Calculated properties

| crystal | symmetry | system | method | perpendicular strain ε_⊥ along the (0001) normal [%] |
|---|---|---|---|---|
| Mn3 Sn1 | P63/mmc, hexagonal | (0001)-plane biaxial strain: +1% | PBEsol | -0.552 |
| Br2 Cl1 Li1 Na2 | P3m1, trigonal | (0001)-plane biaxial strain: -1% | PBE | 0.695 |
| Au1 Mn2 Ni1 Sb2 | R3m, rhombohedral | (0001)-plane biaxial strain: +1% | PBE | -0.882 |
| Cu1 In2 O6 Sn1 | P-6m2, hexagonal | (0001)-plane biaxial strain: +0.5% | r2SCAN | -0.521 |
| N3 Nb1 Ti2 | P-3m1, trigonal | (0001)-plane biaxial strain: -0.5% | PBE | 0.431 |
| N3 Nb1 Zr2 | P-3m1, trigonal | (0001)-plane biaxial strain: +1% | PBEsol | -0.896 |
| scandium monoselenide | P-3m1, trigonal | (0001)-plane biaxial strain: -1% | PBE+D3(BJ) | 0.751 |
| Co3 Fe3 S8 | R-3m, rhombohedral | (0001)-plane biaxial strain: -1.5% | PBE | 1.395 |